Calculations on a defect pair of germanium replacing zirconium and germanium replacing zirconium in monoclinic zirconia (charge 0) with r2SCAN meta-GGA yield a Bader charge of one O atom 4.5 Å from the defect center of -1.30 e and a Bader charge of one Zr atom 5.4 Å from the defect center of 2.68 e. Calculations on Ti on Hf's site next to Zr on Hf's site in monoclinic HfO2 (P21/c) (charge 0) with r2SCAN meta-GGA yield an O Bader charge averaged over 2 atoms of the type with the lower signed value among 2 types 2.9 Å from the defect center of -1.34 e, a partial charge q from Bader analysis of one O atom 2.9 Å away from the defect center, the higher in signed value of 2 types there of -1.25 e, a Bader charge of one O atom 3.2 Å from the defect center of -1.35 e, a Bader charge of one O atom 3.7 Å from the defect center of -1.35 e, a Bader charge of one O atom 3.8 Å from the defect center of -1.32 e and a Bader charge of one Hf atom 3.9 Å from the defect center of 2.65 e. With r2SCAN on r2SCAN+rVV10 geometries, we obtain for a surface O atom (bonded to H and 2 La; donating an H bond to S; 0.1 Å below the adsorbate-free surface's top heavy atom; one of 2 alike) beside reacted H2S (split into SH (on La) and H (on O)) on hydroxylated hexagonal La2O3(0001) with a surface OH concentration of 10.0 × 10¹⁴ cm⁻² (coverage 0.83 per nm²) (remark: one of several forms of this termination; the surface is metastable, as it has a lower form; other products may be lower) a Q_Bader of O (ground state) of -1.35 e and a full span of initial-state O 1s XPS shifts within the set of like atoms (highest − lowest) of 0.12 eV. Calculations on an O atom (in C5H15N2O3Sn; bonded to O and Sn) of the adsorbed product of the step O-SnMe(NMe2)2* + O3 → O-Sn(NMe2)2(OOOMe)* (earlier: SnMe(NMe2)3 binds at O-H and loses NMe2 as HNMe2) on α-cristobalite SiO2(101) slab with single (Q3) silanols at a coverage of 4.9 nm⁻² (coverage 0.61 per nm²) with r2SCAN on r2SCAN+rVV10 geometries (remark: the product may have lower forms) yield a Q_Bader of O (ground state) of -0.59 e.